Calculations on the Ti–Pt pair (neutral atoms, isolated) (lowest electronic state found) with scalar-relativistic r2SCAN yield an energy of the next electron configuration found above the lowest at 0.3 Å separation of 0.55 eV, an energy of the next electron configuration found above the lowest at 0.35 Å separation of 0.40 eV, an energy of the next electron configuration found above the lowest at 0.45 Å separation of 0.08 eV, an energy of the next electron configuration found above the lowest at 0.5 Å separation of 0.57 eV, an energy of the next electron configuration found above the lowest at 0.6 Å separation of 0.26 eV and an energy of the next electron configuration found above the lowest at 0.7 Å separation of 0.90 eV. Calculations on Ti in place of one Si atom 2.8 Å below the Si/Ti-terminated C54-TiSi2(131) surface (axes a < b < c) with BEEF-vdW on rescaled rev-vdW-DF2 geometries (remark: the same calculation in rev-vdW-DF2 missed its lab check on pure metals) yield a ΔE_sub (Ti from Ti(s), Si to Si(s)) of 0.57 eV and a segregation energy E_seg with respect to the same type of site at a depth of 4.6 Å (negative if this site is favoured) of -0.28 eV. With ωB97M-V/SMD//B3LYP-D4, we obtain for the silicon nitride cluster model Si(NHSiH₃)₃-NH₂ in the second intermediate state of its Si–N bond-breaking reaction with H₃PO₄ in water (3 further explicit waters, etchant at 1 mol/L, associative path; at this point: adduct) a Si-N Wiberg bond order (bond to the leaving group) of 0.41, a partial charge on the central Si from IAO population analysis of 1.72 e, a partial charge on the leaving nitrogen from intrinsic atomic orbital analysis of -0.77 e and a Wiberg bond order (WBO) of the new silicon–oxygen bond of 0.54. With one-shot HSE06 on r2SCAN+rVV10 orbitals and geometries, we obtain for a substrate-free ZrO₂ film 6 cation layers thick, cut parallel to the (110) plane of the tetragonal P42/nmc crystal (indexed on a 3.6 × 3.6 × 5.2 Å cell, in-plane lattice relaxed, with areas as cut, bare) (remark: not checked against measurements; the k-mesh can miss a band edge) an electron affinity from the bulk CBM, averaged over both surfaces of 3.12 eV. With TASK on r2SCAN geometries, we obtain for SnO₂ (P42/mnm) doped on the Sn site at an atomic ratio Ge/(Ge + Sn) = 3.12% (8.6×10²⁰ cm⁻³) (periodic array of neutral dopants, at the undoped r2SCAN lattice, no spin-orbit coupling) (remark: not checked against measurements) a VBM shift upon doping, with host-core alignment of 0.049 eV, a fraction of spectral weight preserved at the valence band edge of 97 %, a germanium character of the valence band edge of 0.0 %, an energy shift of the bottom of the conduction band on doping, with the cores of the host atoms lined up of -0.059 eV, a fraction of spectral weight preserved at the conduction band edge of 99 % and a Ge-projected weight of the conduction-band edge of 2.4 %. With HISS, we obtain for Au_Si-Hᵢ in Si (net spin 2 μB at charge 0 and 1 μB at charge -1) (remark: the spin is unsure; this method missed its lab check) a (0/-1) charge transition level above the VBM of 0.82 eV and a (0/-1) charge transition level below the CBM of 0.60 eV. Calculations on an unsupported (101) nanosheet comprising 8 cationic layers of orthorhombic Pca21-Hf₀.₅Zr₀.₅O₂ (polar axis c, Hf and Zr in alternate planes, at -3% biaxial strain, bare, faces named by its polarization as cut) with r2SCAN+rVV10 (remark: not checked against measurements; the film left that phase as it relaxed, and what it became depends on the search) yield an interlayer spacing between cation layers 1 and 2 (numbered from the positively polarized surface) of 1.729 Å, an interlayer spacing between cation layers 2 and 3 (numbered from the positively polarized surface) of 2.014 Å, an interlayer spacing between cation layers 3 and 4 (numbered from the positively polarized surface) of 2.018 Å, an interlayer spacing between cation layers 4 and 5 (numbered from the positively polarized surface) of 1.964 Å, an interlayer spacing between cation layers 5 and 6 (numbered from the positively polarized surface) of 2.036 Å and an interlayer spacing between cation layers 6 and 7 (numbered from the positively polarized surface) of 2.004 Å. With scalar-relativistic r2SCAN, we obtain for the Ga–Ge pair (neutral atoms, isolated) (lowest electronic state found, spin-unrestricted) a number of excess majority-spin electrons at a distance of 1.2 Å of 1, a number of excess majority-spin electrons at a distance of 1.3 Å of 1, a number of excess majority-spin electrons at a distance of 1.4 Å of 1, a number of excess majority-spin electrons at a distance of 1.5 Å of 1, a number of excess majority-spin electrons at a distance of 1.6 Å of 1 and a number of excess majority-spin electrons at a distance of 1.8 Å of 1. Calculations on the gas-phase reaction SiH2(NHtBu)2 + H2O → SiH2(NHtBu)(OH) + tBuNH2 with ωB97M-V//PBE0-D3(BJ) (remark: not checked against measurements; the barrier from the reactants' complex may be much higher) yield a single-step enthalpy of the transition state relative to separated reactants at 298 K of 72.6 kJ mol⁻¹, a ΔG‡ (298 K, 1 bar), one step, relative to separated reactants of 120 kJ mol⁻¹, a ΔG‡ (500 K, 1 bar), one step, relative to separated reactants of 153 kJ mol⁻¹ and a ΔG‡ (700 K, 1 bar), one step, relative to separated reactants of 185 kJ mol⁻¹. With PBEsol ΔSCF on r2SCAN+rVV10 geometries, we obtain for a Cl atom (bonded to Al and 2 Ru of the surface) of reacted SiHCl3 (split into Cl2Si (on Ru), H (on Ru) and Cl (on Al and Ru)) on clean RuAl(110) slab (coverage 1.00 per nm²) (remark: its lab check passed, but had no case like this; other products may be lower) a Cl 2p3/2 binding energy (referenced to the Fermi level, calibrated to one measured line) of 198.95 eV. With ωB97M(2)//PBE0-D3(BJ), we obtain for the gas-phase reaction SiH2I2 + HF → SiHFI2 + H2 (remark: not checked against measurements; the barrier from the reactants' complex may be much higher) a single-step enthalpy of the transition state relative to separated reactants at 298 K of 135.7 kJ mol⁻¹. With scalar-relativistic LDA, we obtain for an isolated pair of neutral Ni and Se atoms (lowest electronic state found, relative to the separate atoms) (remark: not checked against measurements) an interatomic potential energy U(r) at r = 0.25 Å of 9740.3 eV, an interatomic potential energy U(r) at r = 0.3 Å of 6412.1 eV, an interatomic potential energy U(r) at r = 0.35 Å of 4272.7 eV, an interatomic potential energy U(r) at r = 0.4 Å of 2902.0 eV, an interatomic potential energy U(r) at r = 0.45 Å of 2049.9 eV and an interatomic potential energy U(r) at r = 0.5 Å of 1496.1 eV.